DFT results

We ran DFT (r2SCAN) on WPd₇(111) surface in Fm-3m and found that its surface formation energy is 1.58 J/m2. We ran DFT (r2SCAN) on PrPtSi(103) surface in I4₁md and found that its surface formation energy is 1.42 J/m2. We ran DFT (r2SCAN) on CuGa₃As₂Te₂(001) surface in P-4m2 and found that its surface formation energy is 0.41 J/m2. We ran r2SCAN+rVV10 on the (021) surface of Hg3InI4 in Cmcm and found that its surface formation energy is 0.24 J/m2.